Simulation summary

V6ReOs (P4/mmm), 189Os Mössbauer spectrum by DFT (r2SCAN) -> quadrupole coupling (Os) 0.28 mm/s, field gradient Vzz (Os) 0.40 ×10²¹ V/m², field gradient's asymmetry (Os) 0.00
HgTl3Na3Br8 (R-3m) by r2SCAN+rVV10 -> field gradient Vzz (Hg) 1.38 ×10²¹ V/m², field gradient's asymmetry (Hg) 0.00, quadrupole coupling size (Hg) 13.0 MHz, highest NQR line (Hg) 6.48 MHz
Li2O (Fm-3m), Cu on Li's site by r2SCAN with HSE06 band edges -> transition level above valence band (+2/+1) 0.28 eV, transition level below conduction band (0/-1) 0.03 eV
Cu2SrAs2 (I4/mmm) by DFT (r2SCAN) -> daylight through a 10 nm film 38 %
La6TcCl10 (P1) by r2SCAN+rVV10 -> electrons per atom (filled shells, Cl 3p) 5.4, band centre from the valence band top (filled shells, Cl 3p) -5.69 eV
Cu3VTe3S (R3m), Cu vacancy by hybrid DFT (HSE06) -> transition level above valence band (0/-1) 0.06 eV, transition level below conduction band (0/-1) 0.99 eV
NbSr2N3 (C2/c), Nb interstitial (Nb_i), under the most favorable growth conditions for the defect by r2SCAN with HSE06 band edges -> formation energy with Fermi level in mid gap 2.68 eV
PuNCl (R-3m) by r2SCAN+rVV10 -> quadrupole coupling size (Cl) 4.95 MHz, highest NQR line (Cl) 2.50 MHz
Se-S-Sb-Ge glass (14.8 at.% S, 14 at.% Sb and 12 at.% Ge, balance Se) by r2SCAN+D3 (remark: a learned potential made the glass) -> calculated gap without tail states 1.744 eV
V2TiBaO8 (P-3m1), neutral O vacancy (Vac_O), Wyckoff position 2d (1/3, 2/3, 0.03), O-rich conditions by DFT (r2SCAN) -> unrelaxed formation energy 5.26 eV
MoIrSi (Pnma), 193Ir Mössbauer spectrum by DFT (r2SCAN) -> quadrupole splitting (Ir) -0.21 mm/s, field gradient Vzz (Ir) -1.29 ×10²¹ V/m², field gradient's asymmetry (Ir) 0.58
Y3ScCSb2 (Immm) by DFT (r2SCAN) -> Curie temperature 153 K, mean field temperature 200 K, Curie Weiss temperature 200 K, magnon bandwidth 316 meV
Ta3Mn/amorphous silica interface by DFT (r2SCAN) (remark: a learned potential made the glass) -> unrelaxed work of separation 2.644 J/m²
CdSb (Pbca) by vdW-DF-cx -> energy of formation 0.00 eV per atom [lab value: formation enthalpy = -14.4 kJ/mol (298 K)]
Mg2CrWO6 (P1) by r2SCAN+U -> rms displacement at 298 K (Mg, a) 0.069 Å, rms displacement at 298 K (Mg, b) 0.069 Å, rms displacement at 298 K (Mg, c) 0.073 Å, rms displacement at 298 K (Cr, a) 0.054 Å, rms displacement at 298 K (Cr, b) 0.054 Å, rms displacement at 298 K (Cr, c) 0.055 Å
OsPr2NaO6 (P21/c), Os-189 Mossbauer data by DFT (r2SCAN) -> quadrupole coupling (Os) 2.81 mm/s, field gradient Vzz (Os) 3.95 ×10²¹ V/m², field gradient's asymmetry (Os) 0.30